Simulation summary

Q: What does ωB97M-V/SMD//B3LYP-D4 give for the TS1 structure for attack of HCl on Sn(OH)F2-OSn(OH)3 (a molecular model of SnO2) leading to Sn–O cleavage in water (3 further explicit waters, etchant at 1 mol/L, its parts already together, a path on which the metal first binds the new group; at this point: Sn-Cl forms)?
A: The Wiberg index of the scissile Sn–O bond to the leaving group is 0.40, the IAO partial charge of the central Sn is 2.05 e, the IAO-derived partial atomic charge on the O being displaced is -0.85 e and the Wiberg bond index of the forming Sn–Cl bond is 0.13.

Q: What does ωB97M-V/SMD//B3LYP-D4 give for the first transition state in the aqueous cleavage of the Sn-O bond of Sn(CH3)2(OH)-OSn(OH)2CH3 (a cluster model of a tin-oxo resist) by HCl (3 further explicit waters, etchant at 1 mol/L, its parts already together, a path on which the metal first binds the new group; at this point: Sn-Cl forms) (remark: the vibrations don't confirm a saddle)?
A: The Wiberg index of the scissile Sn–O bond to the leaving group is 0.47, the IAO partial charge of the central Sn is 1.74 e, the IAO-derived partial atomic charge on the O being displaced is -0.86 e and the Wiberg bond index of the forming Sn–Cl bond is 0.07.